{"formula": "elementary step Rh(CH2CHCH2)3* + O* → Rh(CH2CHCH2)2(CH2CHCH)* + OH* on Rh(111)", "xc": "harmonic transition-state theory on RPBE//rev-vdW-DF2", "remark": "a lower path, on which other bonds change too, may exist", "base-10 logarithm of the per-site forward rate constant in s⁻¹ at 200 °C and unit coverages": 4.3, "base-10 logarithm of the per-site forward rate constant in s⁻¹ at 300 °C and unit coverages": 5.8, "base-10 logarithm of the per-site forward rate constant in s⁻¹ at 400 °C and unit coverages": 6.9, "base-10 logarithm of the per-site reverse rate constant in s⁻¹ at 300 °C and unit coverages": -1.6}
{"formula": "the reaction SiHOC(CH3)(CHC(CH3)(O))* → SiOC(CH3)(CHC(CH3)(O))* + H* on Mo(110)", "xc": "harmonic transition-state theory on r2SCAN+rVV10//rev-vdW-DF2", "remark": "the same calculation in rev-vdW-DF2 missed its lab check on barriers", "log10(k_1/s⁻¹), forward step, T = 200 °C": 9.2, "log10(k_1/s⁻¹), forward step, T = 300 °C": 9.8, "log10(k_1/s⁻¹), forward step, T = 400 °C": 10.3, "base-10 logarithm of the per-site reverse rate constant in s⁻¹ at 300 °C and unit coverages": 7.7}